Computed values

hexagonal diyttrium dioxide sulfide | G₀W₀@r2SCAN | energy of the minimum direct gap above E_g in r²SCAN-based G₀W₀: 0.10 eV